formula	symmetry	case	method	result
MoNi5	#65	Pt_{Ni} (site 3 of 3), 1 in 30	r2SCAN+rVV10	density of electronic states g(E) within roughly 0.4 eV on either side of the Fermi level 1.022 states/eV per atom
Zr4AuIn3	#123	Ta_{Zr} (next to 8 In and 4 Zr), 1 in 16	MS-PBEl	density of electronic states g(E) within roughly 0.4 eV on either side of the Fermi level 0.645 states/eV per atom
ScMnAsO	#129	-	HSE06	density of electronic states g(E) within roughly 0.4 eV on either side of the Fermi level 0.188 states/eV per atom; DOS spin polarization near E_F -6.28 %; highest spin moment of any atom 4.181 μ_B
Sr2Zn4InAl3	#115	-	rev-vdW-DF2	density of electronic states g(E) within roughly 0.4 eV on either side of the Fermi level 0.379 states/eV per atom